Calculated properties

o-P2Si (space group Pnma, #62) by r²SCAN → r2SCAN electronic dielectric constant 7.85
Li3AlP2 (space group Ibam) by r²SCAN → r2SCAN electronic dielectric constant 6.20
Au3LiNa4O4 (space group Cm, #8) by r²SCAN → r2SCAN electronic dielectric constant 4.00
ReSTe (space group F-43m, #216) by r²SCAN → r2SCAN electronic dielectric constant 15.48
Au3CsK2Sb2 (space group R-3m, #166) by r²SCAN → r2SCAN electronic dielectric constant 8.92
KSrCl3 (space group R3c) by r²SCAN → r2SCAN electronic dielectric constant 2.38
HfO3Tl2 (space group Cmcm, #63) by r²SCAN → r2SCAN electronic dielectric constant 5.55
Rb2ThF6 (space group P-62m) by r²SCAN → r2SCAN electronic dielectric constant 2.29
Cs2O3Te (space group P321, #150) by r²SCAN → r2SCAN electronic dielectric constant 2.88
La3CrN5 (space group I4/mcm) by r²SCAN → r2SCAN electronic dielectric constant 9.46
mixed-valence perovskite AuBr3Cs by r²SCAN → r2SCAN electronic dielectric constant 12.11
AsRb (space group P212121, #19) by r²SCAN → r2SCAN electronic dielectric constant 6.43